Simulation summary

| Formula | Symmetry | Theory | Result |
|---|---|---|---|
| HfRu2Sb2 | I4/mmm, No. 139 | WC | atomic volume 20 Å^3/atom |
| KSnP | P3m1, No. 156 | HSE06 | calculated band gap E_g 1.5 eV |